Crystal & System & Functional & Remark & Surface energy (mean of both faces) [J/m2] & Energy relative to the bulk monoclinic (P21/c) phase [meV per cation] & Energy of the crystal that it was cut from relative to the bulk monoclinic (P21/c) phase [meV per cation] & Energy change from the bare film (per pair of charges put on the faces, negative if favorable) [eV] & Vacuum level at the polarization's positive face minus that at its negative face [eV] \\
\hline
isolated slab with 5 metal-atom layers built from bulk ferroelectric Pca21 HfO$_{2}$ in the (111) orientation & polar axis c, 1×2 cell, with 1 × (O²⁻ added on the positive face and O²⁻ taken off on the negative face) per 90 Å² cell & PBEsol on r²SCAN+rVV10 geometries & not checked against measurements & 1.35 & 439.1 & 60.0 & -0.782 & 0.22 \\